Computed values

BiSbTe2Se2 in C2/m, 2 + 2 superlattice / PBEsol / mean distance from Bi to its 6 nearest neighbours 3.060 Å / mean distance from Sb to its 6 nearest neighbours 2.994 Å